DFT results

Within PBEsol, Co₃Fe₂Pt₃ (space group P4mm) (in the Fe₂Co₃Ni₃ lattice) is found to have a magnetization M of 1.18 Bohr magnetons per atom. Within PBE, CdMnO2 (space group C2/m) (-0.8% uniaxial strain along [100]) is found to have a magnetization M of 0.00 Bohr magnetons per atom. Mn₄Sb₅Si₃ (space group P-4m2) was studied in PBE, where its magnetization M equals 0.74 Bohr magnetons per atom. Within PBE, Hf₃O₈V (space group P-4m2) is found to have a magnetization M of 0.08 Bohr magnetons per atom.